With HISS, we obtain for a Si dangling bond (Si₂Ge back-bonds) near the interface of SiO₂ with Si₀.₅Ge₀.₅(001) strained to the Si lattice (0.8 Å into the Si0.5Ge0.5 from interface 2, total charge 0, reaction: Si• + HCl → Si-Cl + H) (remark: one path at one site in one model; a route with other bond changes is lower; the released atom ends up bonded, not free; not checked against measurements) a TS energy referenced to the separated reactants, neutral dangling bond and gas-phase HCl of 1.98 eV.